Calculated properties

bare W(110) versus amorphous Si3N4 with 4.3 NH2 and 4.3 NH per nm², initial uptake of Mo(CO)6 after the inhibitor acetylacetone (enol) (100 Pa; a layer with a one-molecule gap in each cell wherever it stays), precursor at 10 Pa / transition-state theory on optB88-vdW//r2SCAN+rVV10 (no better than guessing on published processes) (remark: r2SCAN+rVV10 missed its lab check on sticking probabilities; first steps on ideal surfaces, not a film's selectivity; one patch of a glass that a learned potential made; the slab has a lower form; this approach missed its lab check on selectivity; uptake on W(110) may be too high) / log10[uptake rate on W(110) / uptake rate on Si3N4] at 150 °C 9.2 / log10[uptake rate on W(110) / uptake rate on Si3N4] at 250 °C 8.2 / log10[uptake rate on W(110) / uptake rate on Si3N4] at 350 °C 7.5